formula & space group & functional & wavenumber of the lowest-lying optical phonon at the Brillouin zone centre (negative if imaginary) [1/cm] \\
\hline
LaOs$_{2}$Al$_{2}$B & P4/mmm, tetragonal & DFT (r2SCAN) & 84.15 \\
GaAl$_{3}$As$_{2}$Bi$_{2}$ & P3m1, trigonal & hybrid DFT (HSE06) & 32.76 \\